The (11-20) surface plane of Ta-W-Mo-Al compound TaWMo4Al2 [R-3m, #166] (4.4 Å thick layer) was studied in HSE06, where its average DOS within approximately ±0.2 eV of the Fermi level equals 0.481 states/eV per atom.